Calculated properties

YPt3Al2 [P63/mmc], (0001) surface
functional: the study of a molecule's splitting in DFT (r²SCAN, on a path from the gas that only a learned potential relaxed)
remark: on the Y side of (0001)
barrier to splitting gaseous H2S in r2SCAN: 0.00 eV

ScNiRu(1 0 1) [Imma]
functional: the study of a molecule's splitting in DFT (r²SCAN, on a path from the gas that only a learned potential relaxed)
remark: on (101)
barrier to splitting gaseous H2S in r2SCAN: 0.00 eV

YNiSi$_2$(1 3 1) [Cmcm]
functional: r2SCAN
remark: on (131), with the saddle 0.58 eV below the gas
barrier to splitting gaseous H2S in r2SCAN: 0.00 eV

BaPd2Zn3 [P6/mmm], (11-21) surface
functional: r2SCAN
remark: on (11−21), with the saddle 0.47 eV below the gas
barrier to splitting gaseous H2S in r2SCAN: 0.00 eV

SrNi3B [Imma], (011) surface
functional: the study of a molecule's splitting in DFT (r²SCAN, on a path from the gas that only a learned potential relaxed)
remark: on (011)
barrier to splitting gaseous H2S in r2SCAN: 0.00 eV

WNiP$_2$(10$\bar{1}$4) [P6$_3$/mmc]
functional: the study of a molecule's splitting in DFT (r²SCAN, on a path from the gas that only a learned potential relaxed)
remark: on (10−14)
barrier to splitting gaseous H2S in r2SCAN: 0.00 eV

Sr$_2$Pt$_3$CuSi$_4$(1 0 3) [P$\bar{4}$m2]
functional: the study of a molecule's splitting in DFT (r²SCAN, on a path from the gas that only a learned potential relaxed)
remark: on the CuSi side of (103)
barrier to splitting gaseous H2S in r2SCAN: 0.00 eV

ScMg$_5$Pd$_6$(0 0 1) [P2/m]
functional: r2SCAN
remark: on (001), with the saddle 0.25 eV below the gas
barrier to splitting gaseous H2S in r2SCAN: 0.00 eV